Relaxed structures from a DFT study of Sb on As's site at the perfect screw dislocation in GaAs (F-43m)

They can include metastable forms and reference structures, such as a clean host or a free molecule. Learned potentials proposed many of the starting structures, and made any amorphous part.

The defect in the dipole's cell (As287Ga288Sb), relaxed in r2SCAN:
576
Lattice="21.2493 -19.6576 2.0034 20.655 19.6576 -2.0062 0 0 16.0337" pbc="T T T"
Ga 30.102 10.233 -0.973
As 27.773 9.465 -0.756
Ga 13.84 6.89 -0.675
As 13.846 9.343 -0.745
As 25.464 6.181 -0.563
Ga 16.158 10.178 -0.596
Ga 23.124 10.26 -0.567
As 16.155 12.633 -0.56
Ga 25.43 13.556 -0.592
As 18.511 6.125 -0.504
Ga 20.821 6.965 -0.487
As 20.81 9.42 -0.529
As 23.114 12.716 -0.506
Ga 18.464 13.473 -0.472
Ga 18.54 3.672 -0.36
As 18.44 15.927 -0.324
Ga 20.74 16.78 -0.295
Ga 40.732 0.396 0.026
As 20.663 19.228 -0.029
Ga 5.79 0.481 0.112
Ga 29.996 0.561 0.299
As 25.71 -3.638 0.387
Ga 14.121 -2.954 0.382
As 5.689 2.921 0.385
Ga 35.976 3.605 0.432
Ga 28.022 -2.798 0.471
As 33.67 2.732 0.603
Ga 8.004 3.696 0.62
As 11.852 -3.882 0.693
As 8.011 6.162 0.734
As 30.407 -6.945 0.839
Ga 11.809 -6.297 0.772
Ga 31.284 6.955 0.905
As 10.34 9.402 0.984
As 31.287 9.413 0.981
As 9.458 -6.97 1.119
Ga 10.331 6.941 1.064
Ga 32.714 -6.145 1.2
As 28.939 6.255 1.217
Ga 12.67 10.175 1.21
As 32.698 -3.66 1.294
As 12.727 2.785 1.331
Ga 28.949 3.833 1.294
Ga 26.614 10.278 1.292
As 15.018 6.093 1.375
Ga 24.302 6.998 1.449
As 17.326 9.378 1.426
As 24.295 9.453 1.421
As 26.616 12.739 1.363
Ga 14.983 13.45 1.43
Ga 7.041 -2.769 1.528
Ga 15.03 3.635 1.521
As 21.99 6.156 1.525
Ga 17.332 6.923 1.476
Ga 19.638 10.217 1.476
As 19.626 12.671 1.527
Ga 21.935 13.512 1.523
As 4.74 -3.643 1.586
Ga 35.032 -2.926 1.583
As 26.661 2.908 1.579
As 10.712 -0.568 1.66
As 19.71 2.852 1.681
Ga 22.013 3.701 1.666
As 21.9 15.964 1.682
As 34.889 -0.482 1.903
Ga 12.945 0.37 1.918
Ga 26.606 0.44 1.897
As 17.501 -0.448 2.024
As 24.338 -0.394 1.983
Ga 2.289 0.424 2.009
Ga 19.795 0.406 1.97
Ga 37.216 0.373 2.005
As 6.958 -0.334 2.096
As 20.008 -16.813 2.292
Ga 22.32 -15.98 2.322
As 22.195 -3.69 2.288
Ga 17.567 -2.898 2.275
Ga 24.497 -2.834 2.325
Ga 22.233 -6.144 2.449
As 15.268 -3.75 2.404
As 37.168 2.814 2.387
Ga 4.537 3.727 2.409
As 22.295 -13.534 2.462
Ga 17.623 -12.747 2.496
Ga 24.6 -12.665 2.516
As 19.908 -6.958 2.462
Ga 15.277 -6.203 2.542
As 15.306 -13.586 2.591
As 17.579 -10.285 2.564
As 24.632 -10.202 2.568
Ga 19.864 -9.402 2.599
As 26.919 -6.901 2.608
As 29.271 -3.623 2.611
Ga 10.611 -2.914 2.612
Ga 26.936 -9.359 2.695
As 9.176 3.013 2.722
Ga 32.473 3.636 2.743
Ga 12.96 -9.476 2.759
As 12.966 -7.026 2.773
Ga 29.247 -6.094 2.786
As 32.473 6.101 2.836
Ga 30.028 0.606 2.906
Ga 30.107 10.248 3.038
Ga 9.076 0.608 3.067
As 11.524 6.109 3.137
As 33.921 -7.031 3.199
Ga 8.288 -6.101 3.188
Ga 11.525 3.641 3.23
As 30.126 3.01 3.252
Ga 13.842 6.919 3.337
Ga 27.779 7.01 3.276
As 13.834 9.38 3.267
As 27.78 9.465 3.27
As 8.314 -3.63 3.362
Ga 31.567 -2.911 3.361
As 25.465 6.189 3.448
Ga 16.154 10.19 3.412
Ga 23.121 10.252 3.441
As 16.145 12.646 3.448
Ga 25.427 13.544 3.408
As 18.504 6.113 3.504
Ga 20.815 6.957 3.519
As 20.808 9.412 3.478
As 23.113 12.706 3.499
Ga 18.456 13.484 3.538
As 36.222 -3.754 3.569
As 16.217 2.813 3.585
Ga 18.528 3.658 3.649
Ga 25.487 3.735 3.566
Ga 38.523 -2.906 3.696
Ga 3.546 -2.841 3.651
As 23.184 2.891 3.689
As 18.426 15.939 3.687
Ga 20.728 16.789 3.718
As 38.456 -0.454 3.946
As 27.909 -0.333 3.877
As 3.39 -0.404 3.996
As 20.959 -0.419 3.999
Ga 16.262 0.376 3.967
Ga 23.237 0.442 3.969
Ga 40.749 0.401 4.001
As 20.637 19.238 3.994
As 13.935 -0.481 4.069
Ga 5.655 0.437 4.077
Ga 33.899 0.37 4.056
As 23.489 -16.79 4.299
Ga 18.826 -16.003 4.327
As 18.73 -3.706 4.301
Ga 21.036 -2.868 4.264
As 31.666 -0.567 4.314
As 25.691 -3.638 4.391
Ga 14.076 -2.925 4.389
Ga 27.993 -2.768 4.446
As 5.712 2.905 4.396
As 18.799 -13.545 4.476
As 25.764 -13.476 4.529
Ga 21.11 -12.701 4.458
As 21.103 -10.24 4.531
Ga 23.421 -9.394 4.536
As 16.447 -7.017 4.533
As 23.412 -6.938 4.478
Ga 18.75 -6.154 4.454
Ga 35.983 3.634 4.456
Ga 14.141 -12.764 4.643
Ga 16.428 -9.474 4.579
Ga 25.73 -6.097 4.565
As 33.679 2.785 4.643
Ga 28.078 -12.656 4.701
As 14.124 -10.311 4.72
As 28.094 -10.203 4.717
As 11.743 -3.662 4.679
Ga 8 3.832 4.682
Ga 11.756 -6.146 4.774
As 7.99 6.253 4.759
Ga 30.415 -9.422 4.941
As 30.416 -6.967 4.854
Ga 31.278 6.938 4.906
As 10.347 9.412 4.997
As 31.278 9.399 4.987
As 9.448 -6.946 5.136
Ga 10.336 6.954 5.071
Ga 32.767 -6.297 5.2
As 28.959 6.161 5.238
As 32.807 -3.882 5.279
Ga 12.671 10.184 5.255
Ga 26.6 10.288 5.298
As 12.721 2.736 5.369
Ga 28.954 3.695 5.353
As 15.013 6.075 5.379
As 17.326 9.375 5.429
As 24.289 9.448 5.43
As 26.599 12.739 5.376
Ga 7.061 -2.812 5.501
Ga 15.028 3.612 5.536
As 21.985 6.157 5.533
Ga 17.329 6.917 5.483
Ga 24.295 6.992 5.46
Ga 19.639 10.216 5.481
As 19.631 12.673 5.529
Ga 14.983 13.446 5.453
Ga 21.942 13.517 5.527
As 4.749 -3.662 5.585
Ga 35.076 -2.955 5.591
As 26.639 2.923 5.588
Ga 9.042 0.554 5.673
As 19.709 2.853 5.686
Ga 22.012 3.705 5.67
As 21.913 15.973 5.681
As 35.14 -0.506 5.933
Ga 19.778 0.404 5.947
Ga 26.741 0.483 5.86
As 17.494 -0.45 5.974
As 6.834 -0.391 6.026
As 24.437 -0.379 5.986
Ga 37.382 0.377 6.017
Ga 12.85 0.33 6.133
Ga 2.278 0.435 6.05
As 20.008 -16.81 6.295
Ga 22.311 -15.964 6.311
As 22.208 -3.68 6.304
Ga 17.554 -2.895 6.275
Ga 24.512 -2.822 6.341
As 22.288 -13.507 6.45
As 15.258 -3.757 6.386
As 37.196 2.811 6.388
Ga 4.532 3.729 6.389
Ga 17.627 -12.731 6.505
Ga 24.598 -12.664 6.527
Ga 19.934 -9.435 6.521
As 19.923 -6.977 6.457
Ga 15.271 -6.21 6.536
Ga 22.236 -6.136 6.459
As 15.314 -13.567 6.612
As 17.618 -10.274 6.559
As 24.591 -10.208 6.555
As 26.901 -6.928 6.608
As 29.224 -3.653 6.588
Ga 12.946 -9.481 6.738
Ga 26.911 -9.386 6.682
As 12.954 -7.026 6.722
As 9.173 2.868 6.654
Ga 29.222 -6.111 6.782
Ga 10.608 -3.015 6.826
Ga 32.432 3.642 6.784
As 31.648 -0.591 6.906
As 32.457 6.106 6.85
Ga 30.096 10.233 7.044
As 10.696 -0.59 7.083
As 11.51 6.101 7.139
Ga 8.265 -6.107 7.209
Ga 31.562 -3.017 7.163
Ga 11.481 3.639 7.206
As 33.916 -7.021 7.27
As 30.123 2.87 7.336
Ga 13.841 6.889 7.341
Ga 27.769 7.018 7.25
As 13.85 9.343 7.271
As 27.769 9.464 7.262
As 8.271 -3.651 7.403
Ga 16.161 10.178 7.42
Ga 23.124 10.261 7.449
Ga 25.43 13.557 7.425
As 18.511 6.126 7.513
As 25.463 6.181 7.454
Ga 20.821 6.966 7.53
As 20.811 9.421 7.488
As 16.156 12.633 7.457
As 23.114 12.717 7.511
Ga 18.465 13.474 7.544
As 36.216 -3.759 7.606
Ga 3.563 -2.831 7.648
As 16.24 2.824 7.602
Ga 25.48 3.726 7.601
Ga 38.515 -2.908 7.72
As 23.174 2.888 7.694
Ga 18.54 3.674 7.657
As 18.441 15.927 7.691
Ga 20.74 16.781 7.721
Ga 33.803 0.328 7.856
Ga 23.227 0.438 7.941
As 38.451 -0.461 8.019
As 3.49 -0.388 8.001
As 20.931 -0.417 7.99
As 27.784 -0.389 7.963
Ga 16.424 0.391 7.972
Ga 40.733 0.4 8.042
As 20.664 19.229 7.985
As 14.186 -0.501 8.057
Ga 5.791 0.482 8.128
As 23.475 -16.771 8.3
Ga 18.838 -15.989 8.337
As 18.718 -3.714 8.298
Ga 21.021 -2.865 8.266
Ga 29.993 0.555 8.316
Ga 18.748 -6.17 8.448
As 25.699 -3.656 8.404
Ga 14.118 -2.951 8.399
As 5.691 2.922 8.401
Ga 35.98 3.608 8.447
As 18.808 -13.537 8.481
As 25.765 -13.473 8.54
Ga 21.119 -12.698 8.463
As 21.11 -10.243 8.506
Ga 23.423 -9.401 8.545
As 16.436 -7.012 8.538
As 23.41 -6.947 8.485
Ga 28.013 -2.81 8.487
Ga 16.44 -9.47 8.574
Ga 25.725 -6.11 8.573
As 33.672 2.733 8.619
Ga 8.006 3.695 8.636
Ga 14.128 -12.746 8.654
Ga 28.073 -12.632 8.744
As 14.118 -10.283 8.721
As 28.08 -10.182 8.731
As 11.85 -3.881 8.71
As 8.012 6.161 8.75
Ga 11.806 -6.296 8.789
Ga 30.413 -9.411 8.948
As 30.406 -6.947 8.856
Ga 31.283 6.955 8.922
As 10.345 9.401 8.997
As 31.28 9.412 8.997
As 9.456 -6.969 9.136
Ga 10.332 6.94 9.08
Ga 32.713 -6.147 9.217
As 28.938 6.253 9.233
Ga 12.673 10.174 9.226
As 32.698 -3.662 9.311
As 12.727 2.786 9.348
Ga 28.948 3.831 9.31
Ga 26.613 10.279 9.31
As 15.018 6.094 9.393
As 17.327 9.379 9.443
As 24.294 9.454 9.438
As 26.615 12.74 9.381
Ga 14.983 13.448 9.446
Ga 7.04 -2.768 9.544
Ga 15.03 3.637 9.54
As 21.99 6.156 9.542
Ga 17.333 6.923 9.494
Ga 24.301 6.998 9.466
Ga 19.638 10.217 9.493
As 19.626 12.672 9.544
Ga 21.935 13.513 9.54
As 4.74 -3.642 9.602
Ga 35.031 -2.927 9.6
As 26.661 2.906 9.595
As 10.711 -0.567 9.677
As 19.71 2.853 9.698
Ga 22.013 3.701 9.683
As 21.9 15.965 9.698
As 34.889 -0.482 9.92
Ga 12.944 0.371 9.935
Ga 26.605 0.438 9.913
As 17.5 -0.443 10.039
As 24.338 -0.396 9.999
Ga 2.289 0.427 10.016
Ga 19.795 0.407 9.986
Ga 37.216 0.373 10.022
As 6.958 -0.333 10.113
As 20.008 -16.807 10.308
Ga 22.312 -15.955 10.324
As 22.194 -3.69 10.304
Ga 17.564 -2.891 10.287
Ga 24.496 -2.836 10.341
As 15.266 -3.748 10.419
As 37.168 2.813 10.403
Ga 4.537 3.729 10.422
As 22.285 -13.501 10.461
Ga 17.622 -12.742 10.506
Ga 24.597 -12.662 10.535
Ga 19.929 -9.442 10.491
As 19.917 -6.984 10.456
Ga 22.228 -6.143 10.461
As 15.307 -13.585 10.607
As 17.614 -10.283 10.558
As 24.596 -10.203 10.565
As 26.912 -6.904 10.623
Ga 15.274 -6.202 10.554
As 29.267 -3.627 10.627
Ga 10.61 -2.913 10.63
Ga 26.911 -9.36 10.695
As 9.176 3.013 10.739
Ga 12.951 -9.476 10.771
As 12.964 -7.026 10.789
Ga 29.243 -6.097 10.801
Ga 32.473 3.635 10.758
Ga 30.026 0.605 10.922
As 32.473 6.1 10.851
Ga 9.076 0.609 11.084
Ga 30.107 10.249 11.056
As 33.922 -7.033 11.215
Ga 8.287 -6.1 11.205
Ga 11.525 3.642 11.248
As 11.524 6.109 11.153
As 30.126 3.009 11.268
Ga 27.779 7.01 11.293
As 13.835 9.38 11.284
As 27.78 9.465 11.287
As 8.313 -3.63 11.379
Ga 31.565 -2.914 11.376
Ga 13.842 6.919 11.354
Ga 16.155 10.19 11.429
Ga 25.426 13.547 11.425
As 18.504 6.113 11.521
As 25.465 6.188 11.464
Ga 20.816 6.957 11.536
As 20.808 9.413 11.495
Ga 23.121 10.252 11.459
As 16.146 12.646 11.465
As 23.113 12.707 11.517
As 36.221 -3.756 11.585
As 16.217 2.813 11.603
Ga 25.487 3.734 11.582
Ga 18.456 13.483 11.555
Ga 38.522 -2.908 11.712
Ga 3.545 -2.837 11.666
As 23.184 2.89 11.705
Ga 18.528 3.658 11.667
As 18.426 15.937 11.704
Ga 20.728 16.789 11.735
As 27.909 -0.334 11.894
As 38.454 -0.458 11.962
As 3.388 -0.399 12.008
As 20.96 -0.42 12.015
Ga 16.262 0.375 11.985
Ga 23.237 0.442 11.985
Ga 40.748 0.397 12.016
As 20.637 19.236 12.011
As 13.935 -0.48 12.086
Ga 5.654 0.438 12.092
Ga 33.898 0.368 12.072
As 23.489 -16.786 12.294
Ga 18.826 -16.003 12.345
As 18.73 -3.707 12.302
Ga 21.036 -2.868 12.279
As 31.665 -0.569 12.329
Ga 18.749 -6.154 12.442
As 25.691 -3.638 12.408
Ga 14.076 -2.925 12.406
As 5.711 2.906 12.411
As 18.798 -13.545 12.488
As 25.764 -13.474 12.545
Ga 21.109 -12.7 12.473
As 21.103 -10.239 12.482
As 16.447 -7.019 12.541
As 23.412 -6.939 12.489
Ga 27.993 -2.768 12.463
Ga 35.982 3.631 12.472
Ga 16.429 -9.476 12.568
Ga 23.421 -9.395 12.551
Ga 25.729 -6.097 12.582
Ga 14.141 -12.764 12.657
Ga 28.079 -12.654 12.715
As 14.125 -10.312 12.722
As 28.096 -10.202 12.712
As 11.743 -3.661 12.696
As 33.678 2.783 12.659
Ga 7.998 3.834 12.698
Ga 11.756 -6.146 12.79
As 7.99 6.256 12.774
Ga 30.416 -9.422 12.948
As 30.415 -6.967 12.868
Ga 31.28 6.938 12.922
As 10.344 9.413 13.01
As 31.283 9.4 13.001
Ga 10.336 6.956 13.087
As 9.449 -6.946 13.153
Ga 32.766 -6.299 13.215
As 32.805 -3.884 13.295
As 28.96 6.162 13.254
Ga 12.669 10.184 13.27
Ga 26.601 10.288 13.315
As 12.72 2.736 13.386
Ga 28.955 3.696 13.369
As 15.013 6.075 13.396
As 17.325 9.375 13.446
As 24.29 9.449 13.447
As 26.599 12.739 13.392
Ga 7.06 -2.811 13.518
Ga 17.328 6.917 13.501
Ga 24.296 6.992 13.476
Ga 19.638 10.216 13.499
As 19.63 12.673 13.547
Ga 14.983 13.445 13.47
Ga 21.942 13.517 13.544
As 4.747 -3.658 13.602
Ga 35.073 -2.961 13.606
As 26.64 2.925 13.604
Ga 15.028 3.611 13.554
As 21.985 6.157 13.55
Ga 9.04 0.555 13.69
As 19.709 2.852 13.703
Ga 22.012 3.704 13.686
As 21.912 15.972 13.698
As 35.135 -0.514 13.949
Ga 26.742 0.486 13.876
As 17.496 -0.457 13.989
As 6.833 -0.39 14.042
As 24.438 -0.376 14.003
Ga 19.778 0.403 13.963
Ga 37.376 0.364 14.034
Ga 12.85 0.33 14.15
Ga 2.278 0.433 14.068
As 20.007 -16.816 14.311
Ga 22.319 -15.986 14.313
As 22.21 -3.678 14.32
Ga 17.558 -2.904 14.287
As 22.3 -13.54 14.447
Ga 19.874 -9.39 14.415
As 15.26 -3.759 14.4
Ga 24.514 -2.818 14.358
As 37.182 2.794 14.405
Ga 4.531 3.726 14.406
Ga 17.63 -12.735 14.516
Ga 24.602 -12.664 14.546
As 19.914 -6.945 14.451
Ga 15.273 -6.213 14.548
Ga 22.242 -6.135 14.471
As 15.314 -13.568 14.627
As 17.591 -10.275 14.554
As 24.626 -10.206 14.555
As 26.906 -6.925 14.625
As 29.226 -3.65 14.604
Ga 12.954 -9.482 14.749
Ga 26.935 -9.385 14.685
As 12.956 -7.027 14.736
As 9.171 2.869 14.671
Ga 29.224 -6.108 14.797
Ga 10.609 -3.014 14.843
Ga 32.433 3.644 14.801
As 31.647 -0.59 14.921
As 32.459 6.108 14.867
As 10.695 -0.59 15.101
Ga 8.266 -6.107 15.226
Ga 31.564 -3.015 15.18
Ga 11.48 3.64 15.222
As 11.509 6.102 15.156
As 33.915 -7.021 15.286
Ga 27.771 7.018 15.267
As 8.271 -3.651 15.419
As 30.125 2.874 15.353
As 36.216 -3.761 15.622
As 16.241 2.819 15.618
Ga 25.481 3.727 15.618
Ga 38.514 -2.911 15.738
Ga 3.562 -2.83 15.667
As 23.175 2.889 15.711
Ga 33.802 0.326 15.873
As 38.45 -0.465 16.036
As 3.488 -0.387 16.022
As 20.932 -0.418 16.008
As 27.788 -0.38 15.98
Ga 16.426 0.384 15.988
Ga 23.227 0.439 15.958
As 14.186 -0.503 16.074
As 23.475 -16.776 16.317
As 18.72 -3.717 16.316
Ga 21.023 -2.866 16.284
Ga 18.821 -16.015 16.353
As 18.787 -13.572 16.497
Ga 21.12 -12.832 16.475
Sb 21.11 -10.242 16.524
As 23.437 -6.914 16.503
Ga 18.745 -6.173 16.466
As 25.768 -13.475 16.557
Ga 16.442 -9.467 16.59
Ga 23.549 -9.356 16.568
As 16.435 -7.011 16.555
Ga 25.745 -6.085 16.59
Ga 14.13 -12.747 16.67
As 14.121 -10.283 16.737
As 28.085 -10.18 16.749
Ga 28.075 -12.629 16.761
Ga 30.416 -9.41 16.965
